Calculated properties

PF₃ on Rh(211), slab area 1.07 × 10⁻¹⁴ cm² per cell
functional: rev-vdW-DF2
work function (6.6 per nm²): 5.90 eV
mean Bader charge per adsorbate (6.6 per nm²): 0.02 e

pseudomorphic Ru/Mo(110), 2 ML
functional: r²SCAN+rVV10
work function: 4.89 eV
shortest distance from the first layer to substrate Mo: 2.66 Å
Bader charge per atom of the first layer: -0.17 e
magnitude of the top layer's Hirshfeld spin moment per atom: 0.69 μB
top layer's d-band centre relative to the Fermi level: -1.40 eV

one ruthenium atom on an unsupported 1T-phase TiS₂ monolayer with one sulfur vacancy on the upper side, adatom arriving from the upper side, at its relaxed position, 47-atom periodic layer
functional: r²SCAN+rVV10
work function (on the atom's side): 5.58 eV

atomic nitrogen adsorbed as a layer on Si-terminated CoSi₂(111), slab area 1.12 × 10⁻¹⁴ cm² per cell
functional: rev-vdW-DF2
remark: the surface itself rearranges; may be far too high, as forms that rebuild the surface were set aside
work function (13.5 per nm²): 4.92 eV
mean Bader charge per adsorbate (13.5 per nm²): -2.03 e

Al(100) + 3.1 H/nm² (adsorbed on the bare surface), periodic surface cell, 1.27 nm² in area
functional: rev-vdW-DF2//r²SCAN+rVV10
remark: r2SCAN+rVV10 missed its lab check on level shifts
work function: 4.40 eV
change in work function from the unmodified surface: -0.04 eV

Cu(111) + 1.5 Br/nm² (adsorbed on the bare surface), periodic surface cell, 0.66 nm² in area
functional: rev-vdW-DF2//r²SCAN+rVV10
remark: r2SCAN+rVV10 missed its lab check on level shifts
work function: 5.04 eV
change in work function from the unmodified surface: -0.02 eV

pseudomorphic Al on Mo(100), 1 monolayer
functional: r²SCAN+rVV10
remark: the slab's magnetism may be an artefact
work function: 3.50 eV
shortest distance from the first layer to substrate Mo: 2.64 Å
Bader charge per atom of the first layer: 0.75 e
magnitude of the top layer's Hirshfeld spin moment per atom: 0.00 μB

TiN(100) surface carrying 1.4 adsorbed fluorine atoms per nm², with no adsorbates beforehand, periodic surface cell, 0.71 nm² in area
functional: r²SCAN+rVV10
work function: 3.68 eV
change in work function from the unmodified surface: 0.88 eV

initially bare Mo(100), after adsorbing 20.2 Cl per nm², 0.79 nm² cell
functional: rev-vdW-DF2//r²SCAN+rVV10
remark: a rebuilt layer, which a real surface needn't reach; its electronic state is in doubt; r2SCAN+rVV10 missed its lab check on level shifts; r2SCAN+rVV10's magnetism here may be an artefact
work function: 5.34 eV
change in work function from the unmodified surface: 0.98 eV

Ir [Fm3̄m, cubic], freestanding 1.11-nm-thick (111)-oriented thin film, 5 layers of atoms, upper face decorated with ordered chlorine adatoms at an areal density of 7.8 nm⁻²
functional: PBEsol on rescaled r²SCAN geometries
remark: this method missed its lab check on elements' work functions
work function (mean of the top and bottom faces): 5.64 eV

(010) surface of NiSi (indexed in Pnma with b as the shortest axis), initially clean, following adsorption of 3.5 fluorine atoms per nm², periodic surface cell, 1.13 nm² in area
functional: RPBE//r²SCAN+rVV10
remark: the starting surface has a lower form
work function: 5.29 eV
change in work function from the unmodified surface: 0.75 eV

single Li atom on freestanding 1H-TaS₂ monolayer with one S vacancy in the top S layer, adatom arriving from the upper side, at its relaxed position, 47-atom periodic layer
functional: rev-vdW-DF2
work function (on the atom's side): 5.16 eV

an adlayer of CHC on Ru(10-15), 1.35 nm² cell
functional: rev-vdW-DF2
work function (0.7 per nm²): 4.79 eV
mean Bader charge per adsorbate (0.7 per nm²): -0.76 e
work function (3.0 per nm²): 4.58 eV
mean Bader charge per adsorbate (3.0 per nm²): -0.76 e
work function (4.4 per nm²): 4.44 eV
mean Bader charge per adsorbate (4.4 per nm²): -0.71 e

AlRu [Pm3̄m, cubic], freestanding 0.63-nm-thick (110)-oriented thin film, 3 layers of atoms, upper face decorated with ordered hydrogen adatoms at an areal density of 7.9 nm⁻²
functional: RPBE on rescaled r²SCAN geometries
remark: this method missed its lab check on elements' work functions
work function (mean of the top and bottom faces): 4.66 eV

PtSi [Pnma], free-standing 1.03 nm diameter [010] nanowire, 20 atoms per repeat, as Pt10Si10
functional: PBEsol on rescaled r²SCAN geometries
remark: this method missed its lab check on elements' work functions
work function: 4.86 eV

CH₃O(ads) layer on HfSi(210) (Si-term., b < c < a), slab area 1.07 × 10⁻¹⁴ cm² per cell
functional: rev-vdW-DF2
remark: the surface itself rearranges; may be far too high, as forms that rebuild the surface were set aside
work function (15.0 per nm²): 2.31 eV
mean Bader charge per adsorbate (15.0 per nm²): -0.80 e

pseudomorphic Al/Hf(0001), 2 ML
functional: r²SCAN+rVV10
remark: the slab's magnetism may be an artefact
work function: 4.59 eV
shortest distance from the first layer to substrate Hf: 2.97 Å
magnitude of the top layer's Hirshfeld spin moment per atom: 0.00 μB

one Ga atom on free-standing graphene with a four-atom hole (one C and its three neighbours) whose 6 rim atoms each carry one H, where it lands, in a periodic sheet of 74 atoms
functional: r²SCAN+rVV10
work function (on the atom's side): 4.24 eV

atomic nitrogen on Ni-terminated delta-Ni₂Si(100) (axes b < a < c), slab area 1.05 × 10⁻¹⁴ cm² per cell
functional: rev-vdW-DF2
remark: the surface itself rearranges; may be far too high, as forms that rebuild the surface were set aside
work function (7.6 per nm²): 5.29 eV
mean Bader charge per adsorbate (7.6 per nm²): -1.55 e
work function (9.6 per nm²): 5.35 eV
mean Bader charge per adsorbate (9.6 per nm²): -1.56 e

adlayer of C₂H₅ on the Al-terminated (110) surface of Al₃Ti, slab area 1.4 × 10⁻¹⁴ cm² per cell
functional: rev-vdW-DF2
remark: the surface itself rearranges; may be far too high, as forms that rebuild the surface were set aside
work function (8.6 per nm²): 4.08 eV

pseudomorphic Ag/Rh(100), 3 ML
functional: r²SCAN+rVV10
work function: 4.44 eV
shortest distance from the first layer to substrate Rh: 2.86 Å
Bader charge per atom of the first layer: 0.03 e
magnitude of the top layer's Hirshfeld spin moment per atom: 0.00 μB
top layer's d-band centre relative to the Fermi level: -4.55 eV

RhAl [Pm-3m], free-standing 1.05 nm thick (110) film, 5 atomic layers, with 8 O atoms/nm² adsorbed in an ordered layer on the top face
functional: RPBE on rescaled r²SCAN geometries
remark: this method missed its lab check on elements' work functions
work function (mean of the top and bottom faces): 5.23 eV

an adlayer of atomic N on Si-terminated TiSi(210) (axes b < c < a), 0.97 nm² cell
functional: rev-vdW-DF2
work function (8.2 per nm²): 5.65 eV
mean Bader charge per adsorbate (8.2 per nm²): -1.71 e

TaP [I41md], free-standing 0.92 nm diameter [110] nanowire, 20 atoms per repeat, as Ta10P10
functional: PBEsol on rescaled r²SCAN geometries
remark: this method missed its lab check on elements' work functions
work function: 4.36 eV

SiH₃ on Co(0001), slab area 0.85 × 10⁻¹⁴ cm² per cell
functional: rev-vdW-DF2
work function (1.2 per nm²): 4.87 eV
mean Bader charge per adsorbate (1.2 per nm²): 0.06 e
work function (2.4 per nm²): 4.65 eV
mean Bader charge per adsorbate (2.4 per nm²): 0.01 e

ZrN [Fm-3m], free-standing 1.37 nm thick (100) film, 6 atomic layers
functional: RPBE on rescaled r²SCAN geometries
remark: this method missed its lab check on elements' work functions
work function: 2.10 eV

adsorbed (CH₃)₃CN on the Si-terminated (112) surface of tetragonal MoSi₂, slab area 1.24 × 10⁻¹⁴ cm² per cell
functional: rev-vdW-DF2
remark: the surface itself rearranges; a forced packing, past saturation
work function (4.8 per nm²): 3.61 eV
mean Bader charge per adsorbate (4.8 per nm²): -1.38 e

one Mg atom on free-standing monolayer 1H-TaS2 with one S vacancy in the upper face, where it lands from above, in a periodic sheet of 47 atoms
functional: rev-vdW-DF2
work function (on the atom's side): 5.41 eV

V on free-standing graphene with a 21.8° tilt GB (5-7 defects), as adsorbed, periodic sheet model with 96 atoms
functional: r²SCAN+rVV10
work function (on the atom's side): 3.80 eV

pseudomorphic Pt on Ti(0001), 3 monolayers
functional: r²SCAN+rVV10
remark: the slab's magnetism may be an artefact
work function: 5.76 eV
shortest distance from the first layer to substrate Ti: 2.65 Å
magnitude of the top layer's Hirshfeld spin moment per atom: 0.47 μB
top layer's d-band centre relative to the Fermi level: -2.10 eV

Si₂Ti [Fddd, orthorhombic], freestanding 1.98-nm-thick (111)-oriented thin film, cell axes a, b, c in order of increasing length, atomic layers: 32, termination: Si on both faces, unrelaxed outermost Si–Si interlayer spacing: 0.28 Å
functional: PBEsol on rescaled r²SCAN geometries
remark: this method missed its lab check on elements' work functions; partly reconstructed from the ideal cut
work function: 4.99 eV

coherent epitaxial Cu layer on clean ZrN(100), 1 ML
functional: r²SCAN+rVV10
work function: 5.06 eV
shortest distance from the first layer to substrate N: 1.99 Å
Bader charge per atom of the first layer: -0.12 e
magnitude of the top layer's Hirshfeld spin moment per atom: 0.00 μB
top layer's d-band centre relative to the Fermi level: -2.39 eV